According to r2SCAN, ZnSiBi2 in I-42d has a heat of formation of 0.2 eV atom⁻¹. According to r2SCAN, MoCo5 in P-62m (remark: doubtful) has a magnetic moment per atom of 1.1 μ_B/atom. According to HSE06+D3(BJ), AlIn3Se8 in Cm (remark: doubtful: it includes the strain energy of another functional's geometry) has a ΔE_mix vs. C2/m InSe2 and C2/m AlSe2 of 17.07 meV/atom. At the SevenNet-0 (machine-learned potential) level, RhIn6 in P4/mmm (remark: doubtful: it relaxed to a cell whose proportions differ from the given one's by over 8%) shows a heat of formation of -0.2 eV atom⁻¹. At the PET-OMat-S (machine-learned potential) level, BaNi2Cd in R-3m shows a Voigt–Reuss–Hill shear modulus of 18.42 GPa, a VRH Young's modulus of 49.52 GPa, an elastic stiffness c11 of 108.5 GPa, an elastic stiffness c12 of 71.27 GPa, an elastic stiffness c13 of 18.09 GPa and an elastic stiffness c33 of 74.26 GPa. According to r2SCAN, CaTaO3 in P4/mbm has a volume per atom of 12 Å³ per atom. According to PBEsol, HfZr3Ta4N4 in I4mm has a D(E) averaged from about 0.4 eV below to about 0.4 eV above E_F of 0.443 states/eV per atom, a Voigt–Reuss–Hill shear modulus of 104.9 GPa, a VRH Young's modulus of 273.5 GPa, a frequency of the highest optical mode at Γ in the computed cell of 587.8 1/cm, a ΔE_mix vs. P4/nmm ZrTaN and P4/nmm HfTaN of 0.592 meV/atom and a Hill-averaged Poisson ratio of 0.304. According to B3PW91, CaPdO3 in P6322 has a computed band-gap energy of 3.8 eV.